Computed values

With LDA+U, we obtain for trigonal MnCl₂ (space group P3̄m1, #164) (in the unit cell of TiCl₂) a magnetization M of 1.67 μ_B/atom.